Task: estimate the DD-PBE0 on HSE06 geometries result for a Zr-on-Al substitution paired with an Al monovacancy in 2H-AlN (charge +1, spin 3/2, about Cs symmetry, nucleus: Al with 4 N at 1.85 to 1.89 Å, 3.83 Å from the atom with the most spin, mean of 2 alike) (remark: the ground state is unsure).
Answer: ²⁷Al CQ -6.07 MHz and Voronoi atomic spin population ρ 0.000 electrons